{"formula": "Pt3Ni2", "sg": "P-1", "case": "spins alternating (100) planes", "xc": "DFT-r2SCAN", "mean atomic volume [Å^3/atom]": 14}
{"formula": "RuNi₃Cu₄", "sg": "Cmm2", "xc": "DFT-HSE06", "remark": "doubtful", "mean atomic volume [Å^3/atom]": 12}